Crystal  Space group  Case  Functional  Remark  Result  expt.
Ta<sub>2</sub>PdNi<sub>3</sub>Al<sub>2</sub>  P3m1, #156  -  PET-OMat-S (machine-learned potential)  -  volume 14.3 Å³ per atom  -
Ni<sub>3</sub>AuSn<sub>2</sub>  P6/mmm, #191  -  DFT (r2SCAN)  -  calculated band gap 0.00 eV  -
PdGeO3  C2/m  -  ωB97X  -  calculated smallest direct gap 8.184 eV; median energy of the optical transitions 15.30 eV  -
monoclinic Ga2SeSTe  Cc  -  DFT (r2SCAN)  doubtful  hole mass (harmonic mean over directions) 0.545 m_e  -
BaCdSb<sub>2</sub>  P4/nmm, #129  -  TM  doubtful: it includes the strain energy of another functional's geometry  formation energy -0.65 eV per atom  -
In<sub>3</sub>GaSe<sub>3</sub>S  Cm, #8  +2% biaxial strain parallel to (100)  DFT (r2SCAN)  -  calculated band gap 0.68 eV  -
Ti<sub>2</sub>PtCuAl<sub>2</sub>  P-6m2, #187  uniaxial strain ε = -1.6% along [1-100]  DFT (PBEsol)  -  volume 14.6 Å³ per atom  -
CsMgIrCl<sub>6</sub>  P312, #149  -  hybrid DFT (HSE06)  -  calculated band gap 3.91 eV  -
Sc<sub>2</sub>InS  R-3m, #166  uniaxial strain ε = -3% along [1-100]  hybrid DFT (HSE06)  -  volume 20.5 Å³ per atom  -
Sr<sub>2</sub>CuGaO<sub>3</sub>S  P4/nmm, #129  sheared by +3.6% between the [001] and [110] axes  SevenNet-l3i5 (machine-learned potential)  -  energy relative to the unstrained cell 2.901 meV/atom; shear stress 1.713 GPa  -
manganese distannide (MnSn<sub>2</sub>)  I4/mcm, #140  -  optPBE-vdW  -  density of states within about 0.4 eV of the Fermi level 0.629 states/eV per atom; spin polarisation near the Fermi level -27.68 %; largest spin moment on one atom 2.137 μB  ordered moment 2.33 μB (tetragonal, for Mn, 4.2 K)
V<sub>2</sub>MoTiN<sub>4</sub>  P-6m2, #187  -  hybrid DFT (HSE06)  -  elastic constant C33 820.0 GPa; elastic constant C44 243.2 GPa; Poisson's ratio (Hill average) 0.242; longitudinal speed of sound in a polycrystal 9.644 km/s; transverse speed of sound in a polycrystal 5.627 km/s; elastic Debye temperature 891.6 K  -